Computed values

- Y2NiInSn5 intermetallic (Amm2): r2SCAN K_0 69 GPa
- O8 Sb3 Ta1 (Pc): r2SCAN K_0 91 GPa
- lanthanum rhodium germanide (La2Rh3Ge) (R-3m): r2SCAN K_0 128 GPa
- Zr3C2 (R-3m): PBEsol K_0 148 GPa
- LaCu2 intermetallic (P6/mmm): r2SCAN K_0 72 GPa
- ordered Hg0.75Cd0.25Se (Pmn2_1): r2SCAN K_0 50 GPa
- Cd4 Se6 Si1 (Cc): r2SCAN+rVV10 K_0 39 GPa
- Br1 Cr1 O1 (Pmmn): r2SCAN+rVV10 K_0 50 GPa